{"formula": "hydroxylated monoclinic HfO₂(001) surface (7.6 bridging OH/nm²)", "case": "O atom (bonded to H and C; donating an H bond to O) of intact adsorbed acetic acid, at a coverage of 0.95/nm²", "xc": "r2SCAN ΔSCF on r2SCAN+rVV10 geometries", "remark": "its lab check passed, but had no case like this; at best metastable, as a reacted form is lower", "O 1s binding energy (referenced to the vacuum level of the adsorbate-free surface, calibrated to one measured line) [eV]": 538.95, "ΔE_B(O 1s) relative to the substrate line [eV]": 3.65, "O 1s core-level shift excluding final-state screening, relative to the same line of the substrate [eV]": 2.02, "O 1s final-state shift vs. the substrate line [eV]": 1.63}
{"formula": "α-cristobalite SiO2(101) with 4.9 single silanols per nm²", "case": "band of the O-H stretch of OH bonded to Si (one mode per cell) at the reacting site after the step O-HfI3* + H2O → O-HfI2(OH)* + HI (earlier: HfI4 binds at O-H and loses I as HI), 1.6 nm² cell", "xc": "rev-vdW-DF2", "remark": "the product may have lower forms", "mean internuclear distance r of the bonds taking part in the stretch [Å]": 0.973}
{"formula": "3R-MoS2", "sg": "R3m", "case": "Ir on Mo's site", "xc": "r2SCAN+rVV10 with HSE06 band edges", "highest stable charge state [e]": 1, "q_min (lowest stable charge state) [e]": -1}
{"formula": "Si vacancy near the SiO₂ interface with fully relaxed (001)-oriented Si₀.₂₅Ge₀.₇₅", "case": "0.2 Å from interface 1 in a-SiO₂, coordinated by 2 O and 2 Si", "xc": "DFT-r2SCAN", "remark": "one site in one model; one charge is only metastable; the defect moves or rebonds away from this site; includes a wider rearrangement of the stack; the same calculation in HSE06 missed its lab check", "0/-1 CTL relative to the Si₀.₂₅Ge₀.₇₅ VBM [eV]": 0.75}
{"formula": "added Mo atom in a-W₂N", "case": "initially placed in the largest voids and relaxed, averaged over sites", "xc": "DFT-r2SCAN", "remark": "this method missed its lab check; a learned potential made the glass; an estimate, as the glass settled further at some sites; some hops end in hardly any well; single hops understate the barrier to diffusion", "saddle-point energy of the lowest-barrier hop relative to bulk Mo [eV]": 1.84}
{"formula": "AlSb (F-43m) with Ge on 3.12% of the Al sites (5.4×10²⁰ cm⁻³)", "case": "periodic array of neutral dopants, at the undoped r2SCAN+rVV10 lattice, no spin-orbit coupling", "xc": "DFT-r2SCAN", "remark": "not checked against measurements", "atom-projected weight of Ge at the conduction band edge E_C [%]": 3.4, "E_c(minority spin) − E_c(majority spin) [eV]": 0.006}
{"formula": "wurtzite aluminum nitride", "case": "technetium substituting for aluminum, total magnetic moment 4 μB for q = 0 and 5 μB for q = -1, metastable configuration at q = 0", "xc": "HSE06 + one-dimensional multiphonon theory", "remark": "such values missed their lab check badly, and real capture can be far faster", "electron capture cross section by direct multiphonon emission at 300 K for the defect in charge state 0 [cm²]": 7.2e-19, "electron capture cross section by direct multiphonon emission at 150 K for the defect in charge state 0 [cm²]": 3.4e-19, "electron capture cross section by direct multiphonon emission at 450 K for the defect in charge state 0 [cm²]": 1.9e-18, "electron capture coefficient C_n at 300 K by direct multiphonon capture, initial charge state 0 [cm³/s]": 1.5e-11, "apparent activation energy for thermally activated electron capture, from σ_n(T) near 300 K, capture at charge 0 [eV]": 0.05}
{"formula": "reaction H2* → 2 H* on Si-terminated PtSi(011) (axes b < a < c) precovered with 5.1 CH3 per nm²", "case": "cell cross-section 1.58 nm^2", "xc": "rev-vdW-DF2", "remark": "not checked against measurements", "Δ_rE for separately adsorbed species [eV]": 0.14}
{"formula": "β-Si3N4(0001) with 6.0 NH2 and 6.0 NH per nm²", "case": "reaction N-H* + Zr(OMe)4 → N-Zr(OMe)3* + MeOH (first ligand exchange), 1.50 nm² cell", "xc": "rev-vdW-DF2//r2SCAN+rVV10", "remark": "not checked against measurements", "E(pre-reaction complex) − E(surface) − E(gas-phase reactant) [eV]": -0.99, "overall reaction energy ΔE (isolated reactants → isolated products) [eV]": 0.31, "energy of reaction ΔE_r at the most favourable site studied (reactants and products both separated) [eV]": -0.20, "reaction energy from isolated reactants to adsorbed products (before desorption) [eV]": -0.54, "desorption energy of the gas-phase product [eV]": 0.85}
{"formula": "zirconium disilicide", "sg": "Cmcm, #63", "case": "Ta in solid solution, Δμ_i ≤ 0 and vacancy E_f ≥ 0 as the only bounds on the rich limits, no limits from other compounds", "xc": "RPBE on r2SCAN geometries", "remark": "not checked against measurements", "Zr-rich equilibrium activation enthalpy of interstitial diffusion, with its most stable site as the zero of energy [eV]": 3.82, "Si-rich equilibrium activation enthalpy of interstitial diffusion, with its most stable site as the zero of energy [eV]": 5.22}
{"formula": "reaction SiH3CH3* → SiH2CH3* + H* on Si-terminated IrSi(011) (axes b < a < c) precovered with 8.9 CH3 per nm²", "case": "cell cross-section 1.57 nm^2", "xc": "harmonic transition-state theory on r2SCAN+rVV10//rev-vdW-DF2", "remark": "the same calculation in rev-vdW-DF2 missed its lab check on clean surfaces' barriers; the layer rearranges into a lower form than its reference; the layer has a lower arrangement that the search missed; counts from the reactant's rearranged layer; the top may be too high, as its layer is in a higher form than the reactant's", "log10(k_f/s⁻¹) at 200 °C": -9.8, "log10(k_f/s⁻¹) at 300 °C": -6.2, "log10(k_f/s⁻¹) at 400 °C": -3.6}
{"formula": "a regular Si-Si bond with added N near the interface of Si4O5N2 on Si(001)", "case": "1.0 Å into the Si from interface 1", "xc": "DFT-HSE06", "remark": "one site in one model", "net spin magnetic moment in charge state -1 [μ_B]": 0.00, "distance from the N atom to its nearest bonded neighbor, Si, in the -1 charge state [Å]": 1.626, "IAO partial charge on N (charge state -1) [e]": -1.15}
{"formula": "hydroxylated α-Al₂O₃ (0001) facet with bridge-bonded OH at a surface concentration of 15.3/nm²", "case": "C atom (in a molecule with no bond to the surface; bonded to 3 H and C; one of 2 alike) of intact adsorbed Ru(EtCp)2, at a coverage of 0.73/nm²", "xc": "r2SCAN on r2SCAN+rVV10 geometries", "net Bader charge of the carbon atom in the ground state [e]": -0.01, "Bader charge on C in the core-hole state, including the charge of the hole [e]": -1.10, "adsorbate Bader electron gain in the core-hole state (overstates charge transfer)": 0.05, "range of initial-state C 1s core-level shifts among like atoms (max − min) [eV]": 0.06}
{"formula": "zinc-blende SiGe", "sg": "F-43m", "case": "interstitial F next to interstitial O, an ordered alloy, charge 0, spin 1/2, about Cs symmetry, nucleus: Si with 4 Ge at 2.39 to 2.40 Å, 5.95 Å from the atom with the most spin", "xc": "PBEsol on HSE06 geometries", "remark": "this charge is never the stable one; sensitive to the k-mesh; the isotropic part lacks core polarization", "isotropic part of the ²⁹Si hyperfine tensor [MHz]": -14.7, "²⁹Si anisotropic HFCC A_aniso (A∥ = A_iso + 2A_aniso) [MHz]": -1.69}
{"formula": "ruthenium", "sg": "P6₃/mmc, #194", "case": "randomly distributed substitutional Co on Ru sites, 3.1 for every 100 sites of the host lattice, starting from ferromagnetic order, stationary atoms, mean over transport directions", "xc": "r2SCAN + Kubo-Greenwood on PBEsol geometries", "remark": "the extrapolation to zero broadening is over 20% unsure; may be somewhat high, as the method gives the perfect crystal a resistivity too; functionals differ widely on it; this functional tends to overestimate metals' moments", "residual electrical resistivity of the up-spin subband alone (initial moments taken as spin up) [micro-ohm cm]": 19, "ρ_0↓ (↓ = spin antiparallel to the starting moments) [micro-ohm cm]": 1.3}
{"formula": "OH-terminated β-Ga₂O₃(010) with 5.8 terminal and 5.8 bridging hydroxyls per nm²", "case": "surface Ga atom (bonded to 5 O, and to F of the adsorbate; 1.9 Å below the adsorbate-free surface's top heavy atom; Ga-O 1.88 to 2.07 Å, Ga-adsorbate F 2.14 Å) beside intact adsorbed MoF6, at a coverage of 0.73/nm²", "xc": "r2SCAN on r2SCAN+rVV10 geometries", "remark": "at best metastable, as a reacted form is lower; a bond of the surface opens", "net Bader charge of the gallium atom in the ground state [e]": 2.00, "Bader charge on Ga in the core-hole state, including the charge of the hole [e]": 2.43}